Simulation summary

| Compound | Space group | Case | Method | Remark | Result |
|---|---|---|---|---|---|
| gaseous WF3 | - | name: tungsten trifluoride | binary-encounter-Bethe (BEB) theory on Hartree-Fock orbitals with an ωB97M-V threshold | not checked against measurements; Hartree-Fock's electronic state may differ from DFT's; a ground state's spin is unsure | peak total electron-impact ionization cross section 7.48 Å²; electron energy at the peak of the ionization cross section 103 eV |
| Au | Fm-3m | unsupported 2.38-nm-thick nanosheet with (111) faces, made, 10-atomic-layer film with current flowing along [10-1] at 300 K | PBEsol + non-self-consistent spin-orbit coupling on rescaled r2SCAN geometries | not checked against measurements | ballistic conductance per width 28.0 G₀/nm; ballistic conductance per cross-sectional area 0.920 ×10¹⁵ S/m²; ratio to the bulk's ballistic conductance per area 1.00; ratio to the bulk's conductivity (at the same constant relaxation time) 0.956 |
| methylated amorphous SiO2 (a model of SiOCH), with 2.8 Si-CH3 and 1.4 OH per nm² | - | tricarbonyl(2,3-dimethylbutadiene)ruthenium adsorbed on a full inhibitor layer of (dimethylamino)trimethylsilane (bound by SiMe3(NMe2) + H* → SiC3H9* + C2H7N; 0.7 per nm²), 1.45 nm² cell | transition-state theory on HSE06-D3(BJ)//r2SCAN+rVV10 | not checked against measurements; one patch of a glass that a learned potential made; the slab may have a lower form; with estimated vibrations | log10 of the rate constant of molecular desorption in s⁻¹ (150 °C) 12.0 |
| the reaction CH2* → CH* + H* on Si-terminated PtSi(011) (axes b < a < c) | - | - | rev-vdW-DF2 | not checked against measurements; the surface itself rearranges | reaction energy (each species adsorbed separately) 0.46 eV |
| SiO2 layer on Si(001) (model no. 2) | - | Si dangling bond (backed by three Si, a centre of the Pb family) near the interface, 1.1 Å into the Si from interface 1, total charge 0, reaction: Si• + H2 → Si-H + H | hybrid DFT (HSE06) | one path at one site in one model; the released atom ends up bonded, not free; this method missed its lab check | forward barrier 0.91 eV |
| OH-terminated amorphous TiO2 (4.1 OH nm⁻²) | - | reaction O-H* + MoO2Cl2 → O-MoO2Cl* + HCl at a full inhibitor layer of 3-hexyne (bound by hexyne + H* → C6H11*; 2.7 per nm²), less one molecule per cell,, lateral cell area: 1.46 nm² | r2SCAN+rVV10 | not checked against measurements; one patch of a glass that a learned potential made | reaction energy (from the separated reactants to the adsorbed products) -0.96 eV |
| 4H-SiC | P63mc | interstitial W, 4H polytype, charge +2, atom: Si with 3 C at 1.76 to 1.92 Å and 1 W at 2.24 Å, 2.2 Å from the defect | r2SCAN ΔSCF | such values missed their lab check; the frozen core may make Si's shifts 10 to 20% too large | core-level Si 2p binding-energy shift (relative to the same site in the perfect crystal) 1.01 eV; core-level Si 2p binding-energy shift (relative to the mean over Si's sites in the perfect crystal) 1.03 eV; initial-state part of the Si 2p shift (relative to the same site in the perfect crystal) 1.33 eV; final-state (screening) part of the Si 2p shift (relative to the same site in the perfect crystal) -0.32 eV |
| the gas-phase ion-pair formation e⁻ + ZnH(CF3) → ZnH⁺ + CF3⁻ + e⁻ | - | - | PBE0-D3(BJ)//ωB97X-D3(BJ) | not checked against measurements | thermochemical threshold energy at 0 K 9.39 eV |
| gaseous IrO2F | - | name: fluorodioxoiridium | ωB97X-D3(BJ) | - | Ir-O distance (center to ligand) 1.667 Å; Ir-F distance 1.872 Å; F-Ir-O angle 113 degrees; O-Ir-O angle 133 degrees |
| amorphous In-Ga-Zn oxide (In:Ga:Zn = 1:2:1) | - | O atom (bonded to 2 Ga and 1 Zn; 2.76 Å from the defect) at interstitial H (charge +1; as a hydroxyl; nearest metals Ga at 2.4 Å, Zn at 2.7 Å, In at 2.7 Å, Ga at 2.8 Å and In at 3.0 Å) | DFT (r2SCAN) | not checked against measurements; a learned potential made the glass; without the cell's charged background, about 0.2 eV higher per unit of positive charge; with the core hole its sign may differ | initial-state O 1s binding-energy shift (relative to its element's mean in the defect-free film) -0.44 eV; initial-state O 1s binding-energy shift (relative to the same atom without the defect) 0.19 eV |
| substitutional nitrogen impurity (N_O) in an amorphous oxide of In and Zn in the atomic ratio 1:3 | - | O site, original bond lengths 2.02 Å (Zn) and 2.11, 2.11, 2.45 Å (In) | HISS | a learned potential made the glass; not checked against measurements, and a related check on crystals missed; a single hole may be bound too weakly; one site in one model | transition level below conduction band (+1/0) 1.28 eV; transition level below conduction band (0/-1) 0.64 eV; transition level above valence band (+1/0) 1.69 eV; transition level above valence band (0/-1) 2.33 eV |
| one Na atom on free-standing monolayer 1H-MoS2 with a 21.8° tilt boundary of pentagons and heptagons, with Mo-Mo bonds | - | at the transition state for passing through | r2SCAN+rVV10 | the spin state depends on the k-mesh | Hirshfeld moment of Na 0.01 μB; net spin moment 1 μB |
| amorphous AlOF | - | reaction Al* + 3 F* + 2 HNMe2(g) → Al vacancy + AlF(NMe2)2(g) + 2 HF(g) at a top Al atom (originally bonded to 4 F and 2 O), in a rebuilt form of the surface, 1.39 nm² cell | rev-vdW-DF2//r2SCAN+rVV10 | r2SCAN+rVV10 missed its lab check on which materials etch; one site of one small amorphous model | overall reaction energy per atom removed 6.58 eV |
| RhCl3(ads) on Rh(211) | - | - | rev-vdW-DF2 | this method missed its lab check on binding energies; some starts fell apart, so it may be short-lived | harmonic free energy of adsorption at 10 Pa (200 °C) -4.78 eV; harmonic free energy of adsorption at 10 Pa (300 °C) -4.49 eV; harmonic free energy of adsorption at 10 Pa (400 °C) -4.21 eV |
| a-GaZnO (Ga:Zn = 1:1) | - | O atom (neighbours Ga at 1.78 Å (which has 4 O), Ga at 1.82 Å (3 O); 3.84 Å from the defect) at an O vacancy holding one H (charge -1; as H on metal; the missing O was bonded to 2 Ga and 2 Zn; nearest metals Zn at 1.9 Å, Ga at 2.1 Å, Ga at 2.1 Å, Zn at 2.2 Å and Zn at 3.2 Å) | HSE06 ΔSCF on r2SCAN geometries | not checked against measurements; a learned potential made the glass; metals trap two of the electrons, and in HSE06 such forms are almost never as stable as charge +1; without the cell's charged background, about 0.2 eV higher per unit of positive charge | core-level O 1s binding-energy shift (relative to its element's mean in the defect-free film) -1.26 eV |
| cyclo-C(CH2CH3)(SiCl2)CHCHCHCH/NiSi(111) (Ni/Si termination) | - | - | RPBE//rev-vdW-DF2 | the same calculation in rev-vdW-DF2 missed its lab check | formation energy (against CH4(g), SiH4(g), HCl(g) and H2(g)) 6.14 eV |
| SiI2N(C(CH3)(NCH3))(CH3)(ad) on the (100) face of delta-phase Ni2Si ending in a layer of Ni (b axis shortest, c axis longest) | - | - | rev-vdW-DF2 | some starts fell apart, so it may be short-lived | longest Si-I bond length within the adsorbate 2.86 Å |
| Al-substituted rutile TiO2 (8-f.u. supercell, 2 Al_Ti, 1 oxygen vacancy) | - | lowest-energy configuration found, (100) film under -1% biaxial strain, space group P1, ideal rutile axes | PBEsol on r2SCAN+rVV10 geometries | not checked against measurements | mean Born effective charge of O along a -2.57 e; mean Born effective charge of O along b -2.51 e; mean Born effective charge of O along c -3.03 e |
| gas-phase dissociative ionization e⁻ + SnMe3(Me-amd) → SnMe2(Me-amd)⁺ + CH3 + 2 e⁻ | - | Me-amd: N,N'-dimethylacetamidinato | PBE0-D3(BJ)//ωB97X-D3(BJ) | not checked against measurements | thermochemical threshold energy at 0 K 7.55 eV |
| surface-hydroxylated m-ZrO2(-111) (4.5 OH_br/nm²) | - | surface Zr atom (bonded to 6 O, and to F of the adsorbate; 1.7 Å below the adsorbate-free surface's top heavy atom) beside reacted HF (split into F (on Zr) and H (on O)), adsorption density 0.75 nm⁻² | HSE06 ΔSCF on r2SCAN+rVV10 geometries | its lab check passed, but had no case like this; its calibration, in a metal, may not carry over; other products may be lower; less sure for a transition metal in a compound | core-level Zr 3d5/2 binding energy (from the vacuum level of the adsorbate-free surface, calibrated to one measured line) 186.30 eV |
| pair of neutral As atoms in vacuum | - | spin treatment: unrestricted, state: lowest found | scalar-relativistic r2SCAN | - | net number of unpaired spins (0.6 Å apart) 2; net number of unpaired spins (0.7 Å apart) 0.00; net number of unpaired spins (0.8 Å apart) 0.00; net number of unpaired spins (0.9 Å apart) 0.00; net number of unpaired spins (1 Å apart) 0.00; net number of unpaired spins (1.1 Å apart) 0.00 |
| gas-phase reaction YI2 → YI + I | - | - | PBE0-D3(BJ) | - | Y-I distance to the leaving ligand in the reactant 2.793 Å; total Wiberg-Mayer bond order to the leaving ligand 1.06; relaxed force constant of the bond that breaks 133 N/m; Bader charge on the leaving ligand in the reactant -0.69 e; electronic dissociation energy to unrelaxed fragments 389 kJ/mol |
| rock-salt MgO | - | Sb on the Mg site, defects of charge +3 at 1 × 10²⁰ cm⁻³, no scattering by free electrons or holes | HSE06 (partly with r2SCAN force constants) + T-matrix and Boltzmann transport | the same calculation in r2SCAN missed its lab check on dopants that give free carriers; the defect's scattering is probably a little low | mean phonon-defect scattering rate (2 THz) 2.5 ns⁻¹; mean phonon-defect scattering rate (3 THz) 18 ns⁻¹; mean phonon-defect scattering rate (4 THz) 140 ns⁻¹; mean phonon-defect scattering rate (6 THz) 180 ns⁻¹; mean phonon-defect scattering rate (8 THz) 160 ns⁻¹; mean phonon-defect scattering rate (12 THz) 230 ns⁻¹ |
| the reaction SiHCl2* → SiCl2* + H* on Si-terminated Mo3Si(110) | - | - | RPBE//rev-vdW-DF2 | not checked against measurements | reaction energy (each species adsorbed separately) 0.36 eV |
| L12 Pt3Zn | - | - | r2SCAN + Boltzmann transport with electron-phonon scattering | this method missed its lab check | phonon-limited resistivity at 295 K 14.9 μΩ cm; electron mean free path at 295 K, as ρλ over the phonon-limited resistivity 4.49 nm |
| monoclinic HfO2 | P21/c | interstitial C, net spin 0 μB at charge 0 and 1 μB at charge -1, in a metastable form at charge -1 | DD-r2SCAN | a lower electronic state was found; one charge is never the lowest (negative U); such barriers missed their lab check, and real ones can be far lower | classical capture barrier from the configuration-coordinate curves (electron capture at charge 0) 0.00 eV; Marcus capture barrier (electron capture at charge 0) 0.00 eV |
| amorphous HfO2 capacitor with TiN(001) electrodes and 5.2 excess O atoms per nm² | - | O atom (bonded to 3 Hf at 2.13 to 2.18 Å and 1 La at 3.04 Å; bonded to the added La; 4.8 Å into the amorphous HfO2 from the electrode's outer plane) at La on Hf's site (2.9 Å into the amorphous HfO2 from the electrode's outer plane) in a stack | LAK ΔSCF on r2SCAN geometries | atoms' shifts narrowly missed their lab check; one small model of the interface; the stack has a lower, rebuilt form; includes a wider rearrangement of the stack; atoms move off their sites; the oxide's binding energies are probably too high | core-level O 1s binding energy (from the Fermi level, calibrated to one measured line) 530.23 eV |
| Cl-terminated Si0.5Ge0.5(100)-(2×1) (one Cl per dimer atom) | - | reaction Cl* + SiH4 → H* + SiH3Cl, surface cell area 1.22 nm², p = 10 Pa | transition-state theory on optB88-vdW//r2SCAN+rVV10 | r2SCAN+rVV10 missed its lab check on sticking probabilities; one random arrangement of the alloy | log10 of the net rate per site in s⁻¹, ignoring competing reactions (150 °C) -11.3; log10 of the net rate per site in s⁻¹, ignoring competing reactions (250 °C) -8.8; log10 of the net rate per site in s⁻¹, ignoring competing reactions (350 °C) -7.0; log10 of the net rate per site in s⁻¹, ignoring competing reactions (450 °C) -5.7 |
| amorphous In-Ga-Zn oxide (In:Ga:Zn = 4:1:1) | - | In atom (with a share of the trapped electrons; neighbours O at 2.16, 2.23, 2.37 and 2.38 Å; nearest metal In at 2.97 Å; 3.39 Å from the defect) at interstitial H (charge -1; as a hydroxyl; nearest metals In at 2.4 Å, Zn at 2.6 Å, In at 2.8 Å, In at 2.8 Å and In at 3.1 Å) | HSE06 ΔSCF on r2SCAN geometries | not checked against measurements; a learned potential made the glass; metals trap two of the electrons, and in HSE06 such forms are almost never as stable as charge +1; includes a lasting rearrangement of the glass; without the cell's charged background, about 0.2 eV higher per unit of positive charge | core-level In 3d binding-energy shift (relative to its element's mean in the defect-free film) -0.31 eV |
| β-Si3N4 | - | vacancy on the N sublattice, charge 0, spin 1/2, on the N site with 3 Si at a mean 1.73 Å, about Cs symmetry, nucleus: Si with 3 N at 1.73 to 1.74 Å, with the most spin | PBEsol on HSE06 geometries | the isotropic part lacks core polarization | isotropic ²⁹Si hyperfine coupling a -740 MHz; axial ²⁹Si hyperfine coupling b (A∥ = a + 2b) -43.8 MHz |
| splitting of surface-bound Mo(NH2)Br into surface-bound Mo(NH2) and one bromine adatom on the (001) face of beta-Mo2N terminated by molybdenum and nitrogen | - | - | harmonic transition-state theory on r2SCAN+rVV10//rev-vdW-DF2 | the same calculation in rev-vdW-DF2 missed its lab check on barriers | log10 of the backward rate constant in s⁻¹ (300 °C, per site at unit coverages) 11.7 |
| Co_5 supported on non-terminated Si(100) with a p(2×2) buckled-dimer structure | - | most stable cluster geometry obtained, surface reaction not included | rev-vdW-DF2 | the same calculation in r2SCAN+rVV10 missed its lab check; an atom lies within the surface; may include a change of the surface itself; rests on an intact structure that is metastable against reacting with the surface; its magnetic state differs between methods | energy to detach one atom as an isolated adatom 0.57 eV |